compound	symmetry	system	method	result
(010)-oriented Al3CoNi2 surface	P21/m	4.0 Å slab	DFT (LDA)	work function 4.8 eV
Al6CuPt2	P-3m1	neutral platinum-on-aluminum antisite (next to 6 Al, 3 Cu and 1 Pt), supercell of 36 atoms	DFT-r2SCAN	mean outward shift of the defect site's first shell of neighbours -0.022 Å; largest shift of a host atom 0.149 Å